Relaxed structures from a DFT study of the gas-phase protolysis MoO2F2 + (CH3)3CNH2 → MoO2((CH3)3CNH)F + HF

They can include metastable forms and fragments. Learned potentials proposed many of the starting structures.

A free molecule (4 C, 1 F, 10 H, 1 Mo, 1 N and 2 O atoms, singlet), relaxed in ωB97X-D3(BJ):
19
pbc="F F F"
Mo 1.272 -1.012 -1.906
C -0.162 1.437 -0.358
H 0.879 1.589 -0.684
H -0.431 2.291 0.282
H -0.819 1.448 -1.243
C -0.318 0.124 0.416
C -1.767 -0.042 0.886
H -2.459 -0.027 0.03
H -1.899 -0.994 1.426
H -2.043 0.774 1.572
C 0.65 0.08 1.604
H 0.548 -0.87 2.154
H 0.446 0.906 2.303
H 1.69 0.168 1.254
N -0.013 -0.998 -0.502
H -0.409 -1.88 -0.198
F 0.531 -0.259 -3.441
O 1.687 -2.609 -2.161
O 2.617 -0.127 -1.436

The reactants' complex (4 C, 2 F, 11 H, 1 Mo, 1 N and 2 O atoms, singlet), relaxed in ωB97X-D3(BJ):
21
pbc="F F F"
Mo -0.945 -0.657 -2.353
F -1.7 1.066 -2.643
F -1.766 -1.202 -3.929
O 0.67 -0.984 -2.633
O -1.546 -1.733 -1.222
C 1.236 -0.993 0.464
H 2.065 -0.713 -0.205
H 0.716 -1.854 0.022
H 1.661 -1.301 1.431
C 0.28 0.181 0.68
C 1.009 1.344 1.364
H 0.343 2.214 1.487
H 1.359 1.043 2.363
H 1.89 1.659 0.781
C -0.937 -0.24 1.503
H -1.622 0.611 1.658
H -0.611 -0.591 2.494
H -1.488 -1.052 1.01
N -0.21 0.667 -0.655
H 0.545 1.183 -1.105
H -0.949 1.352 -0.511
